DFT results

[HSE06-D3(BJ)//r2SCAN+rVV10] β-Si3N4(0001) with 6.0 NH2 and 6.0 NH per nm², etch step (*N)2(*NH)Si(OH) + H2O(g) + NH3(g) → (*N)2Si(OH)2···*NH2 + NH3(g) (H2O adding across the Si-N back bond (to *NH), with NH3 as the proton's relay), 1.50 nm² cell (remark: not checked against measurements): co-adsorption energy of both molecules before reaction (negative if bound) = -0.93 eV, reaction energy (from the separated reactants to the separated products) = 1.27 eV, reaction energy (from the separated reactants to the separated products, at the best site found) = 1.08 eV, reaction energy (from the separated reactants to the adsorbed products, before desorption) = 0.82 eV